formula & system & theory & remark & ¹¹⁵In C_Q [MHz] \\
\hline
amorphous In-Ga-Zn oxide (In:Ga:Zn = 1:3:2) & In atom (bonded to 5 O; 3.95 Å from the defect) at an O vacancy (charge 0; the missing O was bonded to 2 Ga and 1 Zn; nearest metals Ga at 1.5 Å, Ga at 1.5 Å, Zn at 2.0 Å, Ga at 2.9 Å and Zn at 3.5 Å) & HSE06 on r2SCAN geometries & such values missed their lab check, which had only other elements; a learned potential made the glass & 287 \\